First-principles data

At the MVS level, alpha-OsP$_{4}$(010) surface (14.0 Å slab) shows an E$_{vac}$ − E$_{VBM}$ of 5.8 eV. According to MACE-MPA-0 (machine-learned potential), neutral antisite tellurium on the yttrium sublattice (Te$_\text{Y}$) in ZrIn$_{3}$Y$_{3}$Te$_{8}$ in R$\bar{3}$m (30-atom supercell, elemental reference states) has a formation energy E$_{f}$ of 4.2 eV. According to r²SCAN+D3(BJ), I substituting for Br (site 1 of 2) in Na2AgSbBr6 in R3 (1 in 24) has a calculated width of the largest electronic gap close to E$_{F}$ of 2.110 eV and a calculated energy gap between occupied and unoccupied states of 2.110 eV. According to r²SCAN, lead at the tantalum position (Pb$_\text{Ta}$) (site 3 of 3) in W$_{3}$Ta$_{5}$ in P4/mmm (site fraction 1/20) has a density of states within about 0.4 eV of the Fermi energy of 0.825 states/eV per atom. At the PET-OMat-S (machine-learned potential) level, Pb substituting for Ag in Rb2AgBr3 in Pnma (1 in 8) shows a substitution energy E$_{sub}$ of 0.3 eV. According to r²SCAN+D3(BJ), RhKTe$_{2}$(10$\bar{1}$0) surface in P$\bar{3}$m1 (10.6 Å slab) has a surface energy γ of 0.6 J/m2. According to r²SCAN, a neutral Sc vacancy in Sc2CoGa in P4/mmm (32-atom cell) has an average outward relaxation of the first-neighbor shell around the defect of -0.072 Å and a largest host-atom relaxation distance of 0.438 Å. At the HSE06 level, Ge$_{3}$Si$_{6}$C in R3m (remark: doubtful: it includes the strain energy of another functional's geometry) shows an E$_{f}$ of 0.2 eV per atom. According to HSE06, the (10-10) surface of CaZnSn in P63mc (12.0 Å film) has a density of states within about 0.2 eV of the Fermi energy of 0.342 states/eV per atom. According to r²SCAN, monoclinic tantalum molybdenum aluminum nitride Ta2MoAlN2 in P2_1/m, no. 11 has a unit-cell edge length a of 5.949 Å, a lattice constant b of 3.103 Å and a c of 7.958 Å. At the HSE06 level, Nb4Pt in Fmmm shows a density of states within about 0.2 eV of the Fermi energy of 0.915 states/eV per atom. According to HSE06, S substituting for O (next to 2 Ti) in Sr3NbTi2O9 in P-3m1 (1 in 27) has a substitution energy E$_{sub}$ of 3.8 eV.